Simulation summary

With HSE06, we obtain for PtCo3Al4 (space group Im-3m, No. 229) (remark: doubtful) a bulk elastic modulus of 152 GPa.
Calculations on LaPtAuCd2 (space group P4/nmm, No. 129) with PET-MAD-S 1.6 (machine-learned potential) yield a bulk elastic modulus of 83 GPa.
Calculations on Fe2CoPd (space group I4/mmm, No. 139) with PET-OMat-S (machine-learned potential) yield a bulk elastic modulus of 141 GPa.
With r2SCAN, we obtain for SrSnS3 (space group Pm-3m, No. 221) (pressurized to 12 GPa) a bulk elastic modulus of 117 GPa.
Calculations on W2MoSi2 (space group P4/mbm) with PET-OMat-S (machine-learned potential) yield a bulk elastic modulus of 225 GPa.
With MACE-MPA-0 (machine-learned potential), we obtain for Ca2IrAlO6 (space group C2/m, No. 12) a bulk elastic modulus of 164 GPa.
Calculations on LiNbRuGe (space group F-43m, No. 216) with GAM yield a bulk elastic modulus of 163 GPa.
With MACE-MPA-0 (machine-learned potential), we obtain for TiIrGe (space group Pnma, No. 62) a bulk elastic modulus of 187 GPa.
Calculations on Sc2In3YN6 (space group P3m1, No. 156) with SevenNet-l3i5 (machine-learned potential) yield a bulk elastic modulus of 175 GPa.
Calculations on VWAl (space group P3m1, No. 156) with MACE-MPA-0 (machine-learned potential) yield a bulk elastic modulus of 218 GPa.
With PBEsol, we obtain for Ag3PSe4 (space group P-43m, No. 215) a bulk elastic modulus of 58 GPa.
With PET-OMat-S (machine-learned potential), we obtain for RuNiPd4 (space group Amm2, No. 38) a bulk elastic modulus of 177 GPa.
With PBEsol, we obtain for MgV3N (space group Pm-3m) (on the lattice of MgTi3N) a bulk elastic modulus of 98 GPa.
With PET-OMat-S (machine-learned potential), we obtain for TiPt6Sn (space group P4/mmm, No. 123) a bulk elastic modulus of 209 GPa.
With r2SCAN, we obtain for Ba4SbTe2Br (space group I4/mmm, No. 139) a bulk elastic modulus of 28 GPa.
Calculations on MgNiN (space group P4/mmm, No. 123) with PBEsol yield a bulk elastic modulus of 141 GPa.
With PBEsol, we obtain for CuHgTlTe3 (space group Cm, No. 8) a bulk elastic modulus of 44 GPa.
Calculations on Pb4CdTe5 (space group C2/m) with MACE-MPA-0 (machine-learned potential) yield a bulk elastic modulus of 39 GPa.
Calculations on Ga3Se2S (space group P3m1, No. 156) with PET-OMat-S+D3(BJ) (machine-learned potential) yield a bulk elastic modulus of 32 GPa.
Calculations on cubic perovskite BaMoO3 (space group Pm-3m) with r2SCAN yield a bulk elastic modulus of 194 GPa.
With PET-OMat-S (machine-learned potential), we obtain for Nb7Ni (space group Im-3m, No. 229) a bulk elastic modulus of 176 GPa.
Calculations on Ca2Ni2Cu (space group Immm, No. 71) with PBEsol yield a bulk elastic modulus of 72 GPa.
Calculations on CuBr2 (space group Pa-3, No. 205) with LDA (remark: doubtful) yield a bulk elastic modulus of 72 GPa.
Calculations on TaCoRu (space group P63/mmc) with PBEsol yield a bulk elastic modulus of 283 GPa.